Compound & Case & Functional & Remark & Result \\
\hline
amorphous HfO$_2$ surface with an OH density of 6.7 nm⁻² & reaction O-H* + Hf(NEtMe)4 → O-Hf(NEtMe)3* + HNEtMe (Hf(NEtMe)4 = tetrakis(ethylmethylamido)hafnium) at a full inhibitor layer of bis(dimethylamino)dimethylsilane (bound by SiMe2(NMe2)2 + H* → SiC4H12N* + C2H7N; 1.7 per nm²), 1.19 nm² cell & ωB97M-V//r²SCAN+rVV10 & not checked against measurements; a surface atom is drawn up, over an unknown barrier; an unconfirmed saddle; one patch of a glass that a learned potential made & E$_{TS}$ − E(separated reactants) 0.60 eV; change in transition-state energy due to the inhibitor (inhibited − uninhibited, most favorable site on each) 2.85 eV \\
uncovered cubic TaN(100) in a distorted form & reaction Hf(NMe2)4 → C8H23HfN4* + H* (by C-H scission, on the surface's metal atoms; Hf(NMe2)4 = tetrakis(dimethylamido)hafnium) at a full inhibitor layer of bis(dimethylamino)dimethylsilane (bound by SiMe2(NMe2)2 → SiC4H12N* + C2H6N*; 1.3 per nm²), 1.54 nm² cell & r²SCAN+rVV10 & not checked against measurements; a product has no bond to the surface, and might desorb; its electronic state is in doubt; the ideal slab's distortion is peculiar to this cell & E(adsorbed products) − E(separated reactants) 0.08 eV \\
hydroxylated (0001) face of hexagonal La$_2$O$_3$ at an areal OH density of 10.0 nm⁻² & reaction O-H* + Hf(NMe2)4 → O-Hf(NMe2)3* + HNMe2 (Hf(NMe2)4 = tetrakis(dimethylamido)hafnium), 1.20 nm² cell & r²SCAN+rVV10 & this method missed its lab check on barriers; a lower path may exist; other bonds change too; the slab has a lower form; the surface has many forms, and lower ones may exist & E$_{TS}$ − E(separated reactants) -1.73 eV \\
methylated amorphous SiO2 (a model of SiOCH), with 2.8 Si-CH3 and 1.4 OH per nm² & reaction O-H* + Ir(MeCp)(chd) → O-Ir(MeCp)(chd·H)* (Ir(MeCp)(chd) = (1,3-cyclohexadiene)(methylcyclopentadienyl)iridium) at a full inhibitor layer of (dimethylamino)trimethylsilane (bound by SiMe3(NMe2) + H* → SiC3H9* + C2H7N; 0.7 per nm²), 1.45 nm² cell & r²SCAN+rVV10 & not checked against measurements; one patch of a glass that a learned potential made; the slab may have a lower form & E$_{TS}$ − E(separated reactants) 1.30 eV; activation energy from the adsorbed state 1.97 eV; change in transition-state energy due to the inhibitor (inhibited − uninhibited, most favorable site on each) 0.71 eV; E(adsorbed products) − E(separated reactants) -0.01 eV \\
clean (110) surface of molybdenum & Mo(CO)6 adsorbed on a full inhibitor layer of HCOOH (bound by HCOOH → CHO2* + ½ H2; 7.2 per nm²), less one molecule per cell,, 1.54 nm² cell & transition-state theory on r²SCAN+rVV10 & not checked against measurements; with estimated vibrations & log10(ν$_{des}$ / s⁻¹) for desorption of the intact molecule at 250 °C 20.5; log10 k$_{des}$ (k$_{des}$ in s⁻¹) for desorption of the intact molecule at 150 °C 8.3; log10 k$_{des}$ (k$_{des}$ in s⁻¹) for desorption of the intact molecule at 250 °C 10.7; log10 k$_{des}$ (k$_{des}$ in s⁻¹) for desorption of the intact molecule at 350 °C 12.3 \\
amorphous MoO$_3$ slab with a surface OH density of 4.1 per nm², modeling the native oxide on molybdenum & reaction [C2H5O]* + HfCl4 → Cl* + [C2H5O]HfCl3 at a full inhibitor layer of ethanol (bound by EtOH + OH* → C2H5O* + H2O; 3.4 per nm²), less one molecule per cell,, 1.46 nm² cell & r²SCAN+rVV10 & not checked against measurements; one patch of a glass that a learned potential made; other bonds change too & ΔE, separated reactants → separated products 0.16 eV \\
amorphous Si$_2$N$_2$O surface model with NH$_2$, OH and NH groups at respective areal densities of 1.7, 3.4 and 3.4 nm⁻² & reaction O-H* + Ru(PhEt)(Et-chd) → O-Ru(PhEt)(Et-chd·H)* (Ru(PhEt)(Et-chd) = (1-ethyl-1,4-cyclohexadiene)(ethylbenzene)ruthenium), 1.18 nm² cell, gas at 10 Pa & transition-state theory on HSE06-D3(BJ)//r²SCAN+rVV10 & r2SCAN+rVV10 missed its lab check on sticking probabilities; a lower path may exist; its edge-sharing tetrahedra may be unusually reactive; one patch of a glass that a learned potential made; the product can fall back, so it assumes a further step that takes 1 s; the slab has a lower form & common logarithm of the net per-site reaction rate in s⁻¹ at 150 °C, competition from other reactions ignored -13.3; common logarithm of the net per-site reaction rate in s⁻¹ at 250 °C, competition from other reactions ignored -13.9; common logarithm of the net per-site reaction rate in s⁻¹ at 350 °C, competition from other reactions ignored -14.3; common logarithm of the net per-site reaction rate in s⁻¹ at 450 °C, competition from other reactions ignored -14.5 \\
bare Ru(0001) & reaction [C3H4F3S]* + Hf(NMe2)4 → NMe2* + [C3H4F3S]Hf(NMe2)3 (Hf(NMe2)4 = tetrakis(dimethylamido)hafnium) at a full inhibitor layer of CF3C2H4SH (bound by CF3C2H4SH → C3H4SF3* + ½ H2; 5.7 per nm²), 1.57 nm² cell, gas at 10 Pa & transition-state theory on optB88-vdW//r²SCAN+rVV10 & not checked against measurements; a surface atom is drawn up, over an unknown barrier; an inhibitor lifts off the surface, over an unknown barrier; from a constrained structure, not a true saddle; with estimated vibrations & common logarithm of the forward reaction rate coefficient (per second, from the adsorbed state) at 250 °C -65.8 \\
disordered RuO2 layer on Ru(0001), with 3.8 OH per nm² (a model of ruthenium's native oxide), carrying the product of O-H* + MoF6 → O-MoF5* + HF & H2 adsorbed, 1.57 nm² cell & rev-vdW-DF2//r²SCAN+rVV10 & not checked against measurements; its electronic state is in doubt; one patch of a glass that a learned potential made; the precursor's own reaction is doubtful & energy change on adsorption of the intact molecule (negative if bound) -0.13 eV \\
OH-terminated a-WO$_3$ (4.1 OH/nm²) as a model for tungsten native oxide & MoO2Cl2 adsorbed on a full inhibitor layer of butylphosphonic acid (bound by BuPO3H2 + OH* → PC4H10O3* + H2O; 1.4 per nm²), less one molecule per cell,, 1.46 nm² cell & transition-state theory on r²SCAN+rVV10 & not checked against measurements; one patch of a glass that a learned potential made; with estimated vibrations & activation energy of non-dissociative desorption at 400 °C (Arrhenius) 0.83 eV; log10(ν$_{des}$ / s⁻¹) for desorption of the intact molecule at 400 °C 17.9; log10 k$_{des}$ (k$_{des}$ in s⁻¹) for desorption of the intact molecule at 250 °C 9.9; log10 k$_{des}$ (k$_{des}$ in s⁻¹) for desorption of the intact molecule at 400 °C 11.7; log10 k$_{des}$ (k$_{des}$ in s⁻¹) for desorption of the intact molecule at 550 °C 12.8 \\
bare W(110) & reaction Hf(NMe2)4 → C8H23HfN4* + H* (by C-H scission; Hf(NMe2)4 = tetrakis(dimethylamido)hafnium) at a full inhibitor layer of tris(dimethylamino)(methyl)silane (bound by SiMe(NMe2)3 → SiC5H15N2* + C2H6N*; 1.3 per nm²), 1.48 nm² cell, gas at 10 Pa & transition-state theory on r²SCAN+rVV10 & not checked against measurements; a product has no bond to the surface, and might desorb; an unconfirmed saddle; the inhibitors move aside, over an unknown barrier; with estimated vibrations & common logarithm of the rate coefficient for the reverse process (per second) at 250 °C 4.7 \\
bare TiN(100) & reaction SiH3(NSi2H6) → SiH2(NSi2H6)* + H* at a full inhibitor layer of aniline (bound by aniline → C6H6N* + ½ H2; 4.5 per nm²), 1.78 nm² cell & rev-vdW-DF2//r²SCAN+rVV10 & not checked against measurements; its electronic state is in doubt & activation energy from the adsorbed state 1.89 eV \\
wurtzite CoO(0001) with 5.7 bridging OH per nm² (a model of cobalt's native oxide) & reaction O-H* + Ru(tmm)(CO)3 → O-Ru(CO)3(tmm·H)* (Ru(tmm)(CO)3 = tricarbonyl(trimethylenemethane)ruthenium) at a full inhibitor layer of aniline (bound by aniline + OH* → C6H6N* + H2O; 3.6 per nm²), less one molecule per cell,, 1.40 nm² cell, gas at 10 Pa & transition-state theory on optB88-vdW//r²SCAN+rVV10 & not checked against measurements; a higher saddle may lie on the way; an unconfirmed saddle; other bonds change too; the product can fall back, so it assumes a further step that takes 1 s; this method nearly closes the oxide's gap; with estimated vibrations & common logarithm of the net per-site reaction rate in s⁻¹ at 150 °C, competition from other reactions ignored -10.9; common logarithm of the net per-site reaction rate in s⁻¹ at 250 °C, competition from other reactions ignored -11.5; common logarithm of the net per-site reaction rate in s⁻¹ at 350 °C, competition from other reactions ignored -11.8 \\
amorphous Al$_2$O$_3$ slab terminated by 7.2 F per nm² & reaction Ru(tmm)(CO)3 → Ru(tmm)(CO)2* + CO (Ru(tmm)(CO)3 = tricarbonyl(trimethylenemethane)ruthenium) at a full inhibitor layer of aniline (bound by aniline → aniline*; 0.9 per nm²), 1.11 nm² cell, gas at 10 Pa & transition-state theory on ωB97M-V//r²SCAN+rVV10 & not checked against measurements; an unconfirmed saddle; one patch of a glass that a learned potential made; the slab has a lower form; with estimated vibrations & common logarithm of the net per-site reaction rate in s⁻¹ at 150 °C, competition from other reactions ignored -13.6; common logarithm of the net per-site reaction rate in s⁻¹ at 250 °C, competition from other reactions ignored -11.2; common logarithm of the net per-site reaction rate in s⁻¹ at 350 °C, competition from other reactions ignored -9.5 \\
amorphous Ta$_2$O$_5$ surface with an OH density of 4.7 nm⁻² & bis(cyclopentadienyl)dihydridomolybdenum adsorbed, 1.27 nm² cell & transition-state theory on optB88-vdW//r²SCAN+rVV10 & not checked against measurements; one patch of a glass that a learned potential made; the slab has a lower form & activation energy of non-dissociative desorption at 250 °C (Arrhenius) 1.34 eV; log10 k$_{des}$ (k$_{des}$ in s⁻¹) for desorption of the intact molecule at 150 °C 1.8; log10 k$_{des}$ (k$_{des}$ in s⁻¹) for desorption of the intact molecule at 250 °C 4.8; log10 k$_{des}$ (k$_{des}$ in s⁻¹) for desorption of the intact molecule at 350 °C 6.9; log10 k$_{des}$ (k$_{des}$ in s⁻¹) for desorption of the intact molecule at 450 °C 8.3 \\
a-Si$_3$N$_4$ with 4.3 NH$_2$/nm² and 4.3 NH/nm² & bis(ethylcyclopentadienyl)ruthenium adsorbed on a full inhibitor layer of octylphosphonic acid (bound by OctPO3H2 + NH2* → PC8H18O3* + NH3; 4.3 per nm²), less one molecule per cell,, 1.16 nm² cell & ωB97M-V//r²SCAN+rVV10 & not checked against measurements; one patch of a glass that a learned potential made; the reference layer relaxed to a lower form; the slab has a lower form & energy change on adsorption of the intact molecule (negative if bound) -0.73 eV \\
bare Pt(111) & reaction Ru(tmm)(CO)3 → Ru(tmm)(CO)2* + CO* (Ru(tmm)(CO)3 = tricarbonyl(trimethylenemethane)ruthenium) at a full inhibitor layer of 3-hexyne (bound by hexyne → C6H9* + ½ H2; 3.0 per nm²), 1.67 nm² cell, gas at 10 Pa & transition-state theory on rev-vdW-DF2//r²SCAN+rVV10 & not checked against measurements; a higher saddle may lie on the way; a surface atom is drawn up, over an unknown barrier; an unconfirmed saddle; the inhibitors move aside, over an unknown barrier; with estimated vibrations & activation energy for reaction out of the adsorbed state from the Arrhenius equation at 250 °C 2.77 eV; common logarithm of the forward reaction rate coefficient (per second, from the adsorbed state) at 250 °C -14.9; common logarithm of the rate coefficient for the reverse process (per second) at 250 °C 3.3; base-10 logarithm of the per-site forward rate in s⁻¹ at 250 °C, assuming no reverse reaction -24.2 \\
bare CoSi2(111), ending in a Si-Co-Si trilayer & reaction MoF6 → MoF5* + F*, 1.10 nm² cell, gas at 10 Pa & transition-state theory on rev-vdW-DF2//r²SCAN+rVV10 & this method missed its lab check on sticking probabilities; a higher saddle may lie on the way; a lower path may exist; a structure isn't fully relaxed; includes a rearrangement of the surface; other bonds change too; the adsorbed molecule has a nearly broken bond; the saddle covers only part of the step; the saddle may be that of another motion & activation energy for reaction out of the adsorbed state from the Arrhenius equation at 250 °C 0.15 eV; common logarithm of the forward reaction rate coefficient (per second, from the adsorbed state) at 250 °C 11.5; base-10 logarithm of the per-site forward rate in s⁻¹ at 250 °C, assuming no reverse reaction 4.2 \\
clean (110) surface of copper & reaction Hf(NMe2)4 → Hf(NMe2)3* + NMe2* (Hf(NMe2)4 = tetrakis(dimethylamido)hafnium) at a full inhibitor layer of aniline (bound by aniline → C6H6N* + ½ H2; 3.7 per nm²), less one molecule per cell,, 1.08 nm² cell & r²SCAN+rVV10 & - & reacting Hf–N bond distance at the saddle point 3.76 Å; reacting N–Cu bond distance at the saddle point 1.88 Å \\
hydroxylated monoclinic ZrO2(-111), with 4.5 bridging OH per nm², carrying the product of O-H* + Mo(NMe2)4 → O-Mo(NMe2)3* + HNMe2 & reaction Mo(NMe2)3* + H2 → MoH(NMe2)2* + HNMe2 (with further changes of bonds), 1.33 nm² cell & ωB97M-V//r²SCAN+rVV10 & not checked against measurements; a barrierless path may exist; a bond of the adsorbed molecule is much longer than in the gas; includes a rearrangement of the surface; the precursor's own reaction is doubtful & activation energy from the adsorbed state 0.72 eV \\
Cl-passivated Si(100)-2×1 surface (one Cl per dimer atom) relative to amorphous SiO$_2$ with 4.1 OH groups per nm² & initial uptake of tricarbonyl(trimethylenemethane)ruthenium with no inhibitor, precursor at 10 Pa & transition-state theory on optB88-vdW//r²SCAN+rVV10 (no better than guessing on published processes) & r2SCAN+rVV10 missed its lab check on sticking probabilities; first steps on ideal surfaces, not a film's selectivity; one patch of a glass that a learned potential made; the reference surface relaxed to a lower form; the slab has a lower form; this approach missed its lab check on selectivity & log10 of the uptake rate on chlorine-terminated silicon relative to SiO$_2$ at 150 °C -14.3 \\
Si(100)-(2×1), with one H on each dimer atom, carrying the product of RuO4 → RuO3* + O* (with further changes of bonds, opening one of the surface's Si-Si bonds, with one of its O inserted into a bond of the surface) & reaction RuO(μ-O)2* + H2 → RuH(OH)(μ-O)2*, 1.18 nm² cell, gas at 10 Pa & transition-state theory on r²SCAN+rVV10 & not checked against measurements; its electronic state is in doubt; other bonds change too; the precursor's own reaction is doubtful; the product can fall back, so it assumes a further step that takes 1 s; the reference surface relaxed to a lower form; the surface rearranged as it relaxed & common logarithm of the net per-site reaction rate in s⁻¹ at 150 °C, competition from other reactions ignored -1.6; common logarithm of the net per-site reaction rate in s⁻¹ at 250 °C, competition from other reactions ignored 0.5; common logarithm of the net per-site reaction rate in s⁻¹ at 350 °C, competition from other reactions ignored -0.4; common logarithm of the net per-site reaction rate in s⁻¹ at 450 °C, competition from other reactions ignored -1.7 \\
clean (0001) surface of cobalt & reaction Ru(tmm)(CO)3 → C7H5O3Ru* + H* (by C-H scission; Ru(tmm)(CO)3 = tricarbonyl(trimethylenemethane)ruthenium) at a full inhibitor layer of trimethoxy(propyl)silane (bound by Si(nPr)(OMe)3 → SiC6H15O3* + ½ H2; 1.4 per nm²), 1.47 nm² cell & r²SCAN+rVV10 & the inhibitors move aside, over an unknown barrier & net Bader charge of the reacting Co atom at the TS 0.06 e; net Bader charge of the reacting C atom at the TS -0.41 e; net Bader charge of the reacting H atom at the TS -0.10 e \\
(0001)-oriented wurtzite ZnO with a hydroxyl-terminated surface carrying 5.6 bridged OH groups/nm² & reaction O-H* + Ru(EtCp)2 → O-Ru(EtCp)* + EtCpH (Ru(EtCp)2 = bis(ethylcyclopentadienyl)ruthenium) at a full inhibitor layer of butanethiol (bound by BuSH + OH* → C4H9S* + H2O; 5.5 per nm²), less one molecule per cell,, 1.44 nm² cell, gas at 10 Pa & transition-state theory on r²SCAN+rVV10 & not checked against measurements; from a constrained structure, not a true saddle; the final products' energy is unknown; the polar slab has an unscreened field; with estimated vibrations & common logarithm of the net per-site reaction rate in s⁻¹ at 150 °C, competition from other reactions ignored -48.0; common logarithm of the net per-site reaction rate in s⁻¹ at 250 °C, competition from other reactions ignored -39.1; common logarithm of the net per-site reaction rate in s⁻¹ at 350 °C, competition from other reactions ignored -33.1 \\